Computed values

* ScRhGa in Pnma, orthorhombic, same cell size and shape as ScRhSi: v2-sregTM density of states N(E) averaged over approximately E$_{F}$ ± 0.4 eV 0.628 states/eV per atom
* Fe5Ni3 in I4/mmm: BLYP density of states N(E) averaged over approximately E$_{F}$ ± 0.2 eV 1.320 states/eV per atom, electron spin polarization in an energy window around E$_{F}$ -77.21 %, largest single-site spin moment (m$_{max}$) 2.666 Bohr magnetons
* InAl3P3Sb in Pmm2, +2% uniaxial strain along [001], other dimensions held: DFT (LDA) (remark: doubtful) effective mass of electrons 0.17 m₀
* CdTiO$_{3}$ in I4/mcm, tetragonal: GLLB-SC effective mass of electrons 0.37 m₀
* Nb in Pm$\bar{3}$n, cubic: DFT-PBEsol Poisson's ratio (Voigt–Reuss–Hill average) 0.491, polycrystalline longitudinal elastic wave velocity v$_{l}$ 4.594 km/s, transverse elastic wave velocity in the polycrystal 0.622 km/s, Θ$_{D}$ (elastic) 81.02 K [measured: Nb (Im-3m): Poisson's ratio = 0.397 (293 K, isotropic aggregate), transverse speed of sound = 2092 m/s (293 K); Nb (bcc, Im-3m): Debye temperature = 275 K (calorimetric, approximate); Nb (cubic, Im-3m): longitudinal speed of sound = 5.122 km/s (0 K)]
* MoSiGe in P3$_{2}$12, trigonal, (11$\bar{2}$0) biaxial strain, ε = +1.5%: B1WC calculated minimum vertical band gap 1.106 eV
* CdZn$_{5}$SSe$_{5}$ in P3m1, trigonal: PET-MAD-S 1.6 (machine-learned potential) B$_{0}$ 60 GPa
* MnFe$_{4}$Co$_{2}$Pd in I4/mmm, tetragonal: DFT-PBEsol polycrystalline longitudinal elastic wave velocity v$_{l}$ 5.868 km/s, transverse elastic wave velocity in the polycrystal 2.976 km/s, Θ$_{D}$ (elastic) 436.6 K
* K$_{2}$In$_{2}$O$_{2}$TeS in Pmm2, orthorhombic: SevenNet-0 (machine-learned potential) formation energy -1.07 eV atom⁻¹
* Ni$_{2}$InSn$_{3}$ in P$\bar{4}$m2, tetragonal: AM05 calculated bandgap 0.00 eV
* TiIr2B4 in Immm: revTPSS (remark: doubtful: it includes the strain energy of another functional's geometry) formation energy -0.56 eV atom⁻¹
* TiNb$_{2}$Mo$_{9}$ in Immm, orthorhombic: DFT (r2SCAN) density 9.514 g/cm^3, mean distance to the closest neighbouring atom 2.722 Å, cell length a 4.477 Å, cell length b 8.992 Å, cell length c 9.515 Å, avg. NN distance at the Nb site (14 neighbors) 2.934 Å
* Ta$_{2}$TiSi$_{2}$C$_{5}$ in P3m1, trigonal, at 10 GPa: hybrid DFT (HSE06) density of states N(E) averaged over approximately E$_{F}$ ± 0.2 eV 0.203 states/eV per atom
* Co$_{5}$Al$_{4}$Si in P4/mmm, tetragonal: DFT-PBEsol density of states N(E) averaged over approximately E$_{F}$ ± 0.2 eV 0.519 states/eV per atom, largest single-site spin moment (m$_{max}$) 0.468 Bohr magnetons
* W$_{3}$MoO$_{12}$ in I4mm, tetragonal: GW (G0W0@r2SCAN) calculated bandgap 1.09 eV
* C$_{30}$H$_{18}$ in C2/c, monoclinic: HSE06+D3 calculated minimum vertical band gap 1.842 eV